Calculated properties

Calculations on Cd2Nb2O7 (space group Fd-3m) with DFT-r2SCAN yield an elastic constant (C11) of 273 GPa, an elastic constant (C12) of 112 GPa and an elastic constant (C44) of 90.4 GPa.
Calculations on CsNaMnCl4 (space group P21/m, #11) with r2SCAN+U+rVV10 yield a field gradient Vzz (Cs) of -5.45 ×10²¹ V/m², a field gradient's asymmetry (Cs) of 0.40, a quadrupole coupling size (Cs) of 0.452 MHz, a highest NQR line (Cs) of 0.095 MHz, a field gradient Vzz (Na) of -0.70 ×10²¹ V/m² and a field gradient's asymmetry (Na) of 0.44.